Simulation summary

| formula | space group | theory | result |
|---|---|---|---|
| Bi6O8S | R-3 | DFT (r2SCAN) | mean Bader charge (Bi) 1.83 e; mean Bader charge (O) -1.24 e; mean Bader charge (S) -1.11 e |
| monoclinic Tl4I3Br | P2/c | r2SCAN+rVV10 | mean Bader charge (Tl) 0.61 e; mean Bader charge (I) -0.59 e; mean Bader charge (Br) -0.68 e |
| orthorhombic HfCoB4 | Pbam | DFT (r2SCAN) | mean Bader charge (Hf) 1.94 e; mean Bader charge (Co) 0.25 e; mean Bader charge (B) -0.55 e |
| double perovskite Sr2ScNbO6 | P21/c | DFT (r2SCAN) | mean Bader charge (Sr) 1.63 e; mean Bader charge (Sc) 2.10 e; mean Bader charge (Nb) 2.86 e; mean Bader charge (O) -1.37 e |
| NiRhGaAl | Pmmm | DFT (r2SCAN) | mean Bader charge (Ni) -0.71 e; mean Bader charge (Rh) -1.59 e; mean Bader charge (Ga) 0.33 e; mean Bader charge (Al) 1.97 e |
| TaV2Se4S2 | P3m1 | r2SCAN+rVV10 | mean Bader charge (Ta) 1.86 e; mean Bader charge (V) 1.36 e; mean Bader charge (Se) -0.67 e; mean Bader charge (S) -0.94 e |
| tetragonal Pt2AuZn | P4/mmm | DFT (r2SCAN) | mean Bader charge (Pt) -0.36 e; mean Bader charge (Au) 0.03 e; mean Bader charge (Zn) 0.69 e |
| tetragonal BaAgBi2 | P4/nmm | r2SCAN+rVV10 | mean Bader charge (Ba) 1.24 e; mean Bader charge (Ag) -0.23 e; mean Bader charge (Bi) -0.50 e |
| hexagonal RbYSeS | P63mc | r2SCAN+rVV10 | mean Bader charge (Rb) 0.79 e; mean Bader charge (Y) 2.01 e; mean Bader charge (Se) -1.37 e; mean Bader charge (S) -1.43 e |
| C16H18OS | P-1 | r2SCAN+rVV10 | mean Bader charge (C) 0.02 e; mean Bader charge (H) 0.04 e; mean Bader charge (O) -1.20 e; mean Bader charge (S) 0.05 e |
| rhombohedral Y8As3PTe3 | R-3m | r2SCAN+rVV10 | mean Bader charge (Y) 1.62 e; mean Bader charge (As) -2.09 e; mean Bader charge (P) -2.07 e; mean Bader charge (Te) -1.54 e |
| orthorhombic ZrAl | Pbcm | DFT (r2SCAN) | mean Bader charge (Zr) 0.99 e; mean Bader charge (Al) -0.99 e |